| Compound | Symmetry | Functional | Mass density [g cm⁻³] | DOS(EF) [per eV per atom] |
|---|---|---|---|---|
| MgN₄TiZr₂ | R3̄m | MS2 | 5.86 | 0.24 |